Computed values

the reaction CCHCHCHCHC* + O* → CCHCHCHCC* + OH* on Ir(111) / rev-vdW-DF2 / r(C···H) of the scissile bond in the transition structure: 1.33 angstrom / H–O distance in the transition state, forming bond: 1.28 angstrom / magnitude of the TS imaginary frequency with the slab atoms held fixed: 1292 cm⁻¹ / net atomic Bader charges summed over the adsorbate in the transition state: -1.25 e / ZPVE correction to the forward barrier height: -0.15 eV
reaction Co(tmeda)* → Co(CH3N(CH3)CH2CHN(CH3)CH3)* + H* on Co(0001), tmeda: tetramethylethylenediamine / rev-vdW-DF2 (remark: the barrier may be too low, as DFT didn't follow the whole path) / r(C···H) of the scissile bond in the transition structure: 1.64 angstrom / magnitude of the TS imaginary frequency with the slab atoms held fixed: 948 cm⁻¹ / net atomic Bader charges summed over the adsorbate in the transition state: 0.29 e / ZPVE correction to the forward barrier height: -0.19 eV